First-principles data

formula, symmetry, system, method, remark, result
gaseous Ta(GeH3)Cl4⁺, -, "doublet, rearranged, cation of: tetrachloro(germyl)tantalum", ωB97X-D3(BJ), -, Ta partial atomic charge (Hirshfeld) 0.62 e; algebraically smallest Hirshfeld charge of an individual chlorine atom -0.08 e; most positive stockholder (Hirshfeld) charge of any Cl atom 0.04 e; Hirshfeld spin population on the Ta atom 0.78; minimum Cl atomic spin population (Hirshfeld) 0.01; maximum Hirshfeld spin population ρs(Cl) 0.10
reduced-density amorphous InGaZnO4 (ρ = 4.75 g cm⁻³), -, "O atom (bonded to 1 In, 1 Ga and 1 Zn at 1.80 to 2.10 Å), non-defective cell, melt-quench realization 4", DFT (r2SCAN), such values missed their lab check; a learned potential made the glass, oxygen-17 quadrupolar coupling C_Q 4.63 MHz; EFG tensor asymmetry 0.64
gaseous SiCl(OiPr)3, -, -, PBE0-D3(BJ), -, "d(Si-Cl), centre to ligand 2.069 angstrom; d(Si-O), centre to ligand 1.613 angstrom; partial charge on the central Si from IAO population analysis 1.66 e; net Bader charge on the Si center 3.21 e"
diamond cubic Si, Fd-3m, "Te on Si's site next to a vacancy of Si, charge -1, spin 1/2, about Cs symmetry, nucleus: Si with 3 Si at 2.36 to 2.40 Å, with the most spin, mean of 2 alike", hybrid DFT (HSE06), -, N↑ − N↓ in the atom's Voronoi cell 0.245 electrons; s-projected spin magnetization within the atom's PAW sphere 0.039 electrons; p contribution to the site's PAW-sphere spin magnetisation 0.075 electrons
gas-phase dissociative ionization e⁻ + BeMe → Be + CH3⁺ + 2 e⁻, -, -, ωB97M-V//ωB97X-D3(BJ), not checked against measurements, thermodynamic threshold energy at 0 K 11.84 eV
"loss of one H atom from adsorbed CH3NCH2 to the surface, forming CH3NCH* and H*, on Si-terminated TaSi2(10-12)", -, -, harmonic transition-state theory on RPBE//rev-vdW-DF2, -, "log10(kf/s⁻¹) at 200 °C 4.9; log10(kf/s⁻¹) at 300 °C 6.4; log10(kf/s⁻¹) at 400 °C 7.4; log10 of the reverse rate coefficient in s⁻¹ per surface site at 300 °C, for unit coverages of the reacting species 7.3; log10 of the reaction probability per gas-surface collision at 300 °C -4.3"
AlN(0001) slab with a mixed top termination of 75% Al–NH2 and 25% Al–NH3, -, "F atom (no bond to the surface; accepting 3 H bonds from N) of reacted hexafluorobutadiene (split into C4HF5 (with H from the slab, on N) and F (with no bond to the surface)), surface concentration Γ = 1.00 nm⁻²", r2SCAN on r2SCAN+rVV10 geometries, the slab has an unscreened polarization field; other products may be lower, "ground-state partial charge on F from Bader analysis -0.80 e; final-state partial charge on F from Bader analysis, including the charge of the core hole -0.01 e; gain in QTAIM electron population of the adsorbate due to the core hole (exaggerates the charge transfer) 0.18"
LiAg2Al, "Fm-3m, #225", -, LAK, not checked against measurements, spin-summed Fermi surface area 35.0 Å⁻²; vF (Fermi-surface average) 13.1 ×10⁵ m/s; density of states at the Fermi level 0.260 states/(eV atom)
two-atom system of uncharged La and Os in free space, -, "lowest-energy state found, zero impact parameter, as a function of c.m. collision energy", scalar-relativistic PBE0, not checked against measurements, distance of closest approach at 1000 eV 0.765 angstrom; distance of closest approach at 3000 eV 0.566 angstrom
α-cristobalite SiO2 (101) with silanol number αOH = 4.9 nm⁻² (single silanols), -, "O atom (in Cl4HMoO; bonded to H and Mo; donating an H bond to O) of the adsorbed product of the step O-H* + MoOCl4 → O-MoCl4(OH)*, surface concentration Γ = 0.61 nm⁻²", HSE06 ΔSCF on r2SCAN+rVV10 geometries, not checked against measurements; the product may have lower forms, chemical shift ΔEb of the oxygen 1s binding energy relative to oxygen bonded to molybdenum in MoOCl4 vapour -1.42 eV
"unsupported monoclinic θ-Al2O3(001) film (C2/m, 6 cation layers)", -, "indexing cell 11.8 × 2.9 × 5.6 Å, surface cell 2×1, H2O coverage per face: 5 per 34 Å²", r2SCAN on r2SCAN+rVV10 geometries, not checked against measurements, "energy relative to bulk corundum (α phase, R-3c) and isolated H2O at 0 K -145.9 meV per cation; energy of the crystal that it was cut from relative to the bulk α (corundum, R-3c) phase 54.6 meV per cation"
aqueous Ge(OH)3-OGe(OH)3, -, before any attack on the bond shown by the dash, B3LYP-D4/C-PCM, -, Ge–O distance to the leaving group 1.780 angstrom
Pd7P3, R-3, r2SCAN structure, DFT (r2SCAN), -, areal ballistic conductance for transport normal to the (0001) plane 0.351 ×10¹⁵ S/m²; areal ballistic conductance for transport normal to the (10-10) plane 0.326 ×10¹⁵ S/m²; areal ballistic conductance for transport normal to the (11-20) plane 0.324 ×10¹⁵ S/m²; areal ballistic conductance for transport normal to the (10-11) plane 0.345 ×10¹⁵ S/m²
free-standing monolayer InSe, -, -, dielectric-dependent range-separated hybrid r2SCAN, such values missed their lab check, valence band edge position relative to vacuum -6.95 eV
regular O atom near the a-Al2O3/a-InGaZn4O7 interface, -, "2.6 Å into the amorphous InGaZn4O7 from interface 2, total charge +1, reaction: O-H → H on another O, sought towards the channel's middle", DFT (r2SCAN), one path at one site in one model; not checked against measurements, Ea (forward) 0.95 eV; backward barrier 0.81 eV; total-energy change from initial to final state 0.15 eV
gas-phase reaction SiH2(NMe2)2 → Si(NMe2)2 + H2, -, -, transition-state theory on PBE0-D3(BJ), not checked against measurements, log10[k∞(200 °C)/s⁻¹] -18.6; log10[k∞(300 °C)/s⁻¹] -12.9; log10[k∞(400 °C)/s⁻¹] -9.0
reaction RhH(CO)4(g) + Si2H6(g) → Rh(SiH3)(CO)4(g) + SiH4(g), -, -, CCSD(T)//ωB97X-D3(BJ), not checked against measurements, ΔH_rxn at 298 K -46.4 kJ/mol
amorphous Ga-Zn oxide (Ga:Zn = 1:2), -, O atom (of those within 4 Å) whose 1s level changes most at an O vacancy (charge +2), r2SCAN ΔSCF, not checked against measurements; a learned potential made the glass; most sites include a lasting rearrangement of the glass, dispersion (1 s.d.) of oxygen 1s core-level shifts among 7 sites 0.42 eV
formerly bare MgO(100) after exchanging 2.8 O per nm² for Br at 2 Br per O, -, simulation cell with a 1.41 nm² cross-section parallel to the surface, HSE06//r2SCAN+rVV10, "a rebuilt layer, which a real surface needn't reach", "HOMO level of the slab's upper half relative to vacuum -7.75 eV; lowest unoccupied eigenvalue of the upper half of the slab, aligned to the vacuum level -2.69 eV"
(-111)-oriented monoclinic HfO2 after surface hydroxylation (2.3 × 10¹⁴ terminal and 2.3 × 10¹⁴ bridging OH groups/cm²), -, "surface Hf atom (bonded to 6 O, and to O of the adsorbate; 1.8 Å below the adsorbate-free surface's top heavy atom; one of 2 alike) beside reacted CO2 (turned into CHO3 (with OH from the slab, on Hf)), surface concentration Γ = 0.76 nm⁻²", r2SCAN ΔSCF on r2SCAN+rVV10 geometries, "its lab check passed, but had no case like this; its calibration, in a metal, may not carry over; other products may be lower; less sure for a transition metal in a compound", "Hf 4f7/2 binding energy (referenced to the vacuum level of the adsorbate-free surface, calibrated to one measured line) 21.44 eV"
titanium disilicide, "Fddd, #70", "interstitial Mn diffusion, a is the shortest and c the longest lattice vector", DFT (r2SCAN), -, "Bader charge on Mn in the most stable configuration -1.29 e; m_Mn, lowest-energy state 0.0 μB; ground-state relaxation volume 18.2 Å3; minimum Mn-Si distance in the ground state 2.08 angstrom; minimum Mn-Ti distance in the ground state 2.41 angstrom"
amorphous Ga-Zn oxide (Ga:Zn = 5:1), -, "O atom (bonded to 3 Ga; 2.51 Å from the defect) at interstitial H (charge -1; as H on metal; nearest metals Ga at 1.7 Å, Ga at 2.0 Å, Ga at 2.2 Å, Ga at 2.7 Å and Ga at 2.9 Å)", DFT (r2SCAN), "not checked against measurements; a learned potential made the glass; usually not the lowest form at this charge; without the cell's charged background, about 0.2 eV higher per unit of positive charge; with the core hole its sign may differ", "O 1s binding energy shift in the initial-state approximation, relative to the O mean in the pristine film -0.43 eV; O 1s BE shift (initial state only, same atom, defective minus pristine) -0.04 eV"
"(N, F) co-doped SrTiO3 perovskite (1 N and 1 F on O sites per 8 f.u.)", -, "stress-free P1 cell, most stable ordering found, pseudocubic frame with a ≤ b ≤ c, single-domain state at 0 K, strain held fixed", DFT-PBEsol, "the same calculation in r2SCAN+rVV10 missed its lab check; a very soft mode makes the permittivity uncertain along one axis; functionals disagree on how polar it is; the cell is polar, so this may be a frozen ferroelectric's response; its symmetry isn't settled; omits the quantum motion that keeps real SrTiO3 non-polar", Tr(ε_static)/3 302; static relative permittivity along the a axis 550; static permittivity εb 276; static permittivity εc 82.3
clean W(110) surface, -, "reaction Ru(tmm)(CO)3 → Ru(tmm)(CO)2* + CO* (Ru(tmm)(CO)3 = tricarbonyl(trimethylenemethane)ruthenium) at a full inhibitor layer of butanethiol (bound by BuSH → C4H9* + S* + ½ H2; 2.7 per nm²), less one molecule per cell,, cell footprint 1.48 nm²", r2SCAN+rVV10, "an unconfirmed saddle; the inhibitors move aside, over an unknown barrier", atoms-in-molecules (AIM) charge of the reacting Ru atom at the transition state 0.32 e; atoms-in-molecules (AIM) charge of the reacting C atom at the transition state 0.06 e